DFT results

Hf3Rh3SiGe2 (space group P-6, no. 174) was studied in DFT (LDA) (remark: doubtful: it includes the strain energy of another functional's geometry), where its excess enthalpy over a mechanical mixture of P-62m HfRhGe and P-62m HfRhSi equals 1.910 meV/atom.